{"compound": "Zr5Ru", "space_group": "#123", "system": "neutral vacancy on the Zr sublattice (VZr) (site 2 of 3), 24 atoms per supercell", "method": "r2SCAN-L", "DOS near EF (about ±0.4 eV) [states/eV per atom]": 1.177}
{"compound": "Ti2InN MAX phase", "system": "(10-10) slab, 10.6 Å thin film", "method": "r2SCAN+SOC", "workfunction [eV]": 3.65}
{"compound": "YAlC", "space_group": "#63", "method": "DFT-PBEsol", "DOS near EF (about ±0.4 eV) [states/eV per atom]": 0.152}
{"compound": "Ta7In", "space_group": "#65", "method": "DFT-HSE06", "bulk elastic modulus [GPa]": 184}
{"compound": "SnSe", "system": "(110) film, ≈8-Å-thick layer", "method": "AM05", "VBM depth below vacuum [eV]": 4.47}
{"compound": "Hf4AlP", "space_group": "#97", "system": "Ti substitutional on Hf (TiHf), substitution level 1/16", "method": "DFT-PBEsol", "substitution energy [eV]": 0.23}
{"compound": "Pt2Ag", "space_group": "#143", "system": "Au substitutional on Pt (AuPt) (site 1 of 4), substitution level 1/24", "method": "PET-OMat-S (machine-learned potential)", "substitution energy [eV]": 0.02}
{"compound": "YVO4", "space_group": "I41/amd", "method": "DFT-PBEsol", "a-axis length [Å]": 7.108, "lattice constant c [Å]": 6.239, "measured": "a = 7.123, c = 6.292 Å (zircon type)"}
{"compound": "ZrWSi", "space_group": "#62", "method": "PET-MAD-S 1.6 (machine-learned potential)", "formation enthalpy [eV atom⁻¹]": -0.70}
{"compound": "V5O12", "space_group": "P1", "system": "neutral Li interstitial, 34-atom cell", "method": "SCAN+rVV10", "net spin magnetization integrated over the cell [μB]": 2.999, "maximum site-projected spin moment [μB]": 0.962}
{"compound": "CaCuBi", "space_group": "#216", "method": "PET-MAD-S 1.6 (machine-learned potential)", "wavenumber of the lowest-lying optical phonon at the Brillouin zone centre (negative if imaginary) [cm⁻¹]": 120.6}
{"compound": "Na2HgF4", "space_group": "C2/m", "system": "(010) surface, 5.1 Å film", "method": "DFT-r2SCAN", "avg. NN distance rNN [Å]": 2.121, "film thickness (nucleus to nucleus) [Å]": 3.735, "minimum atomic pair distance r_min [Å]": 2.026}
{"compound": "YCu4Ga8", "space_group": "#12", "method": "r2SCAN+rVV10", "DOS near EF (about ±0.4 eV) [states/eV per atom]": 0.260}
{"compound": "L12 Ni3Ge", "space_group": "#221", "method": "DFT-r2SCAN", "volume per atom [Å3/atom]": 11.0}
{"compound": "Mn23C6", "space_group": "#225", "method": "DFT-PBEsol", "remark": "doubtful", "net spin magnetization integrated over the cell [μB]": 11.12, "maximum site-projected spin moment [μB]": 1.833}
{"compound": "CdZn2STe2", "space_group": "#156", "method": "DFT-PBEsol", "volume per atom [Å3/atom]": 26.8}
{"compound": "BaScTe3", "space_group": "#2", "system": "Lu substitutional on Sc (LuSc), substitution level 1/6", "method": "DFT-HSE06", "remark": "doubtful: it relaxed to a cell whose proportions differ from the given one's by over 8%", "substitution energy [eV]": -0.30}
{"compound": "Nb3B2", "space_group": "P4/mbm", "system": "Zn substituting for Nb (12-fold site), 1 in 18", "method": "BEEF-vdW", "remark": "doubtful: it includes the strain energy of another functional's geometry", "substitution energy [eV]": 1.06}
{"compound": "BaCdS2", "space_group": "#62", "system": "(001) slab, 13.8 Å thin film", "method": "TASK", "VBM depth below vacuum [eV]": 6.11}
{"compound": "BaYF5", "space_group": "#15", "method": "HSE12", "calculated width of the largest electronic gap close to EF [eV]": 10.18, "calculated E_LUMO − E_HOMO [eV]": 10.18}
{"compound": "Eu2PBr", "space_group": "#166", "system": "(10-10) slab, 3.6 Å thin film", "method": "PET-OMat-S (machine-learned potential)", "surface energy [J m⁻²]": 0.73}
{"compound": "MgSc2Al9", "space_group": "#123", "system": "W substitutional on Sc (WSc), substitution level 1/8", "method": "r2SCAN+SOC", "DOS near EF (about ±0.4 eV) [states/eV per atom]": 0.375}
{"compound": "Sr4SbTe2Cl", "space_group": "#139", "system": "(100) slab, 6.5 Å thin film", "method": "PBEsol+D3(BJ)", "calculated smallest direct gap [eV]": 1.705}
{"compound": "RbCdInI4Br2", "space_group": "C2", "method": "DFT (LDA)", "remark": "doubtful: it relaxed to a cell whose proportions differ from the given one's by over 8%", "volume per atom [Å3/atom]": 36.5}
{"compound": "Ca2Ir2Ga", "space_group": "Immm", "system": "(100) surface, 8.0 Å film", "method": "DFT-PBEsol", "DOS near EF (about ±0.2 eV) [states/eV per atom]": 0.756}
{"compound": "FePd3", "space_group": "I4/mmm", "system": "(100) surface, 3.8 Å film", "method": "PET-OMat-S (machine-learned potential)", "surface energy [J m⁻²]": 1.53}
{"compound": "Nb3Si2", "space_group": "#127", "method": "PET-OMAD-S (machine-learned potential)", "formation enthalpy [eV atom⁻¹]": -0.72}
{"compound": "Pt2Sn3", "space_group": "#194", "method": "DFT (LDA)", "DOS near EF (about ±0.4 eV) [states/eV per atom]": 0.343}
{"compound": "ScHfZn2", "space_group": "#225", "system": "(110) slab, 9.3 Å thin film", "method": "DFT-r2SCAN", "workfunction [eV]": 4.06}
{"compound": "orthorhombic PdSn", "system": "(110) slab, 9.9 Å thin film", "method": "DFT-PBEsol", "surface energy [J m⁻²]": 1.28}
{"compound": "Zr5P2S4", "space_group": "#166", "system": "As substitutional on P (AsP), substitution level 1/6", "method": "DFT-r2SCAN", "remark": "doubtful: it includes the strain energy of another functional's geometry", "substitution energy [eV]": 0.69}
{"compound": "Nb5Se4", "space_group": "#87", "system": "(001) slab, 3.4 Å thin film", "method": "DFT-PBEsol", "surface energy [J m⁻²]": 1.55}